First-principles data

We ran r2SCAN+U on AlCr(BO$_{3}$)$_{2}$ (R-3) and found that its isochoric temperature derivative of pressure at 300 K from r2SCAN with a Hubbard U correction is 3.13 MPa/K. We ran r2SCAN+U on Li$_{2}$MnTeO$_{6}$ (P-31c) and found that its isochoric temperature derivative of pressure at 300 K from r2SCAN with a Hubbard U correction is 2.64 MPa/K.